| crystal | case | method | remark | result |
|---|---|---|---|---|
| non-crystalline In–Ga–Zn oxide with [In]:[Ga]:[Zn] = 1:2:1 | O atom (neighbours Ga at 1.85 Å (which has 4 O), Ga at 1.86 Å (4 O), Zn at 2.00 Å (4 O); 3.36 Å from the defect) at an O vacancy (charge +2; the missing O was bonded to 2 Ga and 1 Zn; nearest metals Zn at 2.1 Å, Ga at 2.3 Å, Ga at 2.9 Å, Ga at 3.0 Å and Zn at 3.7 Å), broadened by 1 eV, energy scale aligned to the experimental peak of ZnO | r2SCAN with half a core hole | not checked against measurements; a learned potential made the glass | O K-edge absorption cross section at the 1st of 3 peaks 1.08 Mb; O K-edge XANES peak height (absolute cross section, 2nd of 3 peaks) 1.06 Mb; O K-edge XANES peak cross-section (peak 3 of 3) 0.44 Mb |
| amorphous gallium-zinc oxide (1:1 Ga:Zn) | O atom (of a hydroxyl; neighbours Ga at 1.90 Å (which has 4 O), Zn at 2.14 Å (4 O), Zn at 2.33 Å (4 O); H at 0.989 Å; 0.99 Å from the defect) at interstitial H (charge +1; as a hydroxyl; nearest metals Ga at 2.4 Å, Ga at 2.6 Å, Zn at 2.6 Å, Zn at 2.6 Å and Zn at 2.6 Å), broadened by 1 eV, energy scale aligned to the experimental peak of ZnO | r2SCAN with half a core hole | not checked against measurements; a learned potential made the glass; includes a lasting rearrangement of the glass | σ_peak of the O K-edge absorption (single peak) 1.50 Mb |
| In2O3 in the amorphous phase | O atom (neighbours In at 2.05 Å (which has 6 O), In at 2.14 Å (6 O), In at 2.24 Å (7 O), In at 2.57 Å (6 O)), sample 6, generated by quenching, no defect introduced, smeared by 1 eV, energy axis anchored to the peak position measured for ZnO | LAK with a full core hole on r2SCAN geometries | not checked against measurements; a learned potential made the glass | O K-edge absorption cross section at the 1st of 2 peaks 1.08 Mb; O K-edge XANES peak height (absolute cross section, 2nd of 2 peaks) 0.79 Mb |
| amorphous gallium-zinc oxide (1:2 Ga:Zn) | O atom (neighbours Ga at 1.84 Å (which has 4 O), Ga at 1.88 Å (4 O), Zn at 1.95 Å (4 O)), sample 4, generated by quenching, no defect introduced, smeared by 1 eV, energy axis anchored to the peak position measured for ZnO | LAK with a full core hole on r2SCAN geometries | not checked against measurements; a learned potential made the glass | O K-edge absorption cross section at the 1st of 2 peaks 1.25 Mb; O K-edge XANES peak height (absolute cross section, 2nd of 2 peaks) 0.38 Mb |
| amorphous In-Ga oxide (In:Ga = 2:1) | O atom (neighbours Ga at 1.85 Å (which has 4 O), In at 2.08 Å (4 O), In at 2.16 Å (6 O)), defect-free, quenched sample 6, 1 eV broadening, energy scale calibrated to ZnO's measured peak | r2SCAN with half a core hole | not checked against measurements; a learned potential made the glass | O K-edge absorption cross section at the 1st of 2 peaks 1.05 Mb; O K-edge XANES peak height (absolute cross section, 2nd of 2 peaks) 1.13 Mb |
| amorphous indium-gallium oxide (1:5 In:Ga) | O atom (of a hydroxyl; neighbours Ga at 1.96 Å (which has 5 O), In at 2.13 Å (6 O); H at 0.989 Å; 0.99 Å from the defect) at interstitial H (charge +1; as a hydroxyl; nearest metals Ga at 2.5 Å, Ga at 2.6 Å, In at 2.7 Å, Ga at 3.2 Å and Ga at 3.4 Å), broadened by 1 eV, energy scale aligned to the experimental peak of ZnO | r2SCAN with half a core hole | not checked against measurements; a learned potential made the glass; includes a lasting rearrangement of the glass | O K-edge absorption cross section at the 1st of 2 peaks 0.65 Mb; O K-edge XANES peak height (absolute cross section, 2nd of 2 peaks) 1.37 Mb |
| amorphous indium-zinc oxide (5:1 In:Zn) | O atom (neighbours In at 2.10 Å (which has 5 O), In at 2.12 Å (5 O), In at 2.18 Å (6 O), In at 2.54 Å (6 O)), sample 4, generated by quenching, no defect introduced, smeared by 1 eV, energy axis anchored to the peak position measured for ZnO | r2SCAN with half a core hole | not checked against measurements; a learned potential made the glass | O K-edge absorption cross section at the 1st of 4 peaks 1.36 Mb; O K-edge XANES peak height (absolute cross section, 2nd of 4 peaks) 0.75 Mb; O K-edge XANES peak cross-section (peak 3 of 4) 0.83 Mb; O K-edge XAS intensity at the top of peak 4 of 4 (as a cross section) 0.72 Mb |
| amorphous indium-zinc oxide (1:5 In:Zn) | O atom (neighbours Zn at 1.91 Å (which has 4 O), In at 2.08 Å (6 O), In at 2.13 Å (6 O)), sample 5, generated by quenching, no defect introduced, smeared by 1 eV, energy axis anchored to the peak position measured for ZnO | r2SCAN with a full core hole | not checked against measurements; a learned potential made the glass | O K-edge absorption cross section at the 1st of 3 peaks 0.89 Mb; O K-edge XANES peak height (absolute cross section, 2nd of 3 peaks) 0.92 Mb; O K-edge XANES peak cross-section (peak 3 of 3) 0.36 Mb |
| Ga2O3 in the amorphous phase | O atom (neighbours Ga at 1.78 Å (which has 4 O), Ga at 1.97 Å (6 O), Ga at 2.00 Å (6 O)), sample 8, generated by quenching, no defect introduced, smeared by 1 eV, energy axis anchored to the peak position measured for ZnO | r2SCAN with half a core hole | not checked against measurements; a learned potential made the glass | O K-edge absorption cross section at the 1st of 3 peaks 1.10 Mb; O K-edge XANES peak height (absolute cross section, 2nd of 3 peaks) 0.94 Mb; O K-edge XANES peak cross-section (peak 3 of 3) 0.48 Mb |
| amorphous Ga-Zn oxide (Ga:Zn = 2:1) | O atom (neighbours Ga at 1.79 Å (which has 4 O), Ga at 1.88 Å (4 O), Zn at 1.94 Å (4 O)), defect-free, quenched sample 8, 1 eV broadening, energy scale calibrated to ZnO's measured peak | r2SCAN with a full core hole | not checked against measurements; a learned potential made the glass | O K-edge absorption cross section at the 1st of 2 peaks 1.43 Mb; O K-edge XANES peak height (absolute cross section, 2nd of 2 peaks) 0.40 Mb |
| amorphous InGaZnO4 (cooled at 3 K/ps) | O atom (of a hydroxyl; neighbours Zn at 2.02 Å (which has 4 O), In at 2.15 Å (6 O), In at 2.46 Å (6 O); H at 0.969 Å; 0.97 Å from the defect) at interstitial H (charge +1; as a hydroxyl; nearest metals Zn at 2.4 Å, In at 2.6 Å, In at 2.7 Å, In at 2.8 Å and In at 2.8 Å), 1 eV broadening, energy scale calibrated to ZnO's measured peak | r2SCAN with a full core hole | not checked against measurements; a learned potential made the glass | O K-edge absorption cross section at the 1st of 2 peaks 1.36 Mb; O K-edge XANES peak height (absolute cross section, 2nd of 2 peaks) 0.78 Mb |
| amorphous indium-gallium oxide (1:2 In:Ga) | O atom (neighbours Ga at 1.88 Å (which has 4 O), Ga at 1.93 Å (4 O), In at 2.12 Å (6 O); 2.1 Å from the defect) at an O vacancy (charge +2; the missing O was bonded to 3 In and 1 Ga; nearest metals Ga at 2.3 Å, In at 2.3 Å, In at 2.4 Å, In at 2.7 Å and Ga at 2.9 Å), broadened by 1 eV, energy scale aligned to the experimental peak of ZnO | r2SCAN with half a core hole | not checked against measurements; a learned potential made the glass | O K-edge absorption cross section at the 1st of 2 peaks 1.19 Mb; O K-edge XANES peak height (absolute cross section, 2nd of 2 peaks) 0.99 Mb |
| amorphous indium-zinc oxide (1:2 In:Zn) | O atom (neighbours Zn at 1.92 Å (which has 4 O), Zn at 1.95 Å (4 O), In at 2.09 Å (6 O); 3.96 Å from the defect) at an O vacancy (charge 0; the missing O was bonded to 2 In and 2 Zn; nearest metals In at 1.5 Å, Zn at 1.9 Å, In at 2.6 Å, Zn at 3.0 Å and Zn at 3.0 Å), broadened by 1 eV, energy scale aligned to the experimental peak of ZnO | r2SCAN with half a core hole | not checked against measurements; a learned potential made the glass | O K-edge absorption cross section at the 1st of 5 peaks 0.87 Mb; O K-edge XANES peak height (absolute cross section, 2nd of 5 peaks) 0.84 Mb; O K-edge XANES peak cross-section (peak 3 of 5) 0.78 Mb; O K-edge XAS intensity at the top of peak 4 of 5 (as a cross section) 0.77 Mb; O K-edge XAS intensity at the top of peak 5 of 5 (as a cross section) 0.56 Mb |
| non-crystalline In–Ga–Zn oxide with [In]:[Ga]:[Zn] = 3:2:1 | O atom (of a hydroxyl; neighbours Ga at 1.87 Å (which has 4 O), In at 2.07 Å (6 O); H at 1.019 Å; 1.02 Å from the defect) at interstitial H (charge +1; as a hydroxyl; nearest metals Ga at 2.4 Å, In at 2.6 Å, In at 2.9 Å, In at 2.9 Å and In at 3.1 Å), broadened by 1 eV, energy scale aligned to the experimental peak of ZnO | r2SCAN with half a core hole | not checked against measurements; a learned potential made the glass; includes a lasting rearrangement of the glass | O K-edge absorption cross section at the 1st of 3 peaks 0.68 Mb; O K-edge XANES peak height (absolute cross section, 2nd of 3 peaks) 0.90 Mb; O K-edge XANES peak cross-section (peak 3 of 3) 1.58 Mb |
| non-crystalline In–Ga–Zn oxide with [In]:[Ga]:[Zn] = 1:4:1 | O atom (neighbours Ga at 1.86 Å (which has 4 O), Ga at 1.87 Å (4 O), In at 2.18 Å (5 O)), sample 3, generated by quenching, no defect introduced, smeared by 1 eV, energy axis anchored to the peak position measured for ZnO | LAK with a full core hole on r2SCAN geometries | not checked against measurements; a learned potential made the glass | O K-edge absorption cross section at the 1st of 3 peaks 1.08 Mb; O K-edge XANES peak height (absolute cross section, 2nd of 3 peaks) 1.05 Mb; O K-edge XANES peak cross-section (peak 3 of 3) 0.41 Mb |
| amorphous In-Ga-Zn oxide (In:Ga:Zn = 1:1:4) | O atom (neighbours Zn at 1.95 Å (which has 4 O), Zn at 1.98 Å (4 O), Zn at 1.98 Å (4 O), Zn at 1.99 Å (4 O)), defect-free, quenched sample 2, rearranged to a lower form, 1 eV broadening, energy scale calibrated to ZnO's measured peak | LAK with a full core hole on r2SCAN geometries | not checked against measurements; a learned potential made the glass | O K-edge absorption cross section at the 1st of 4 peaks 1.12 Mb; O K-edge XANES peak height (absolute cross section, 2nd of 4 peaks) 0.91 Mb; O K-edge XANES peak cross-section (peak 3 of 4) 0.39 Mb; O K-edge XAS intensity at the top of peak 4 of 4 (as a cross section) 0.48 Mb |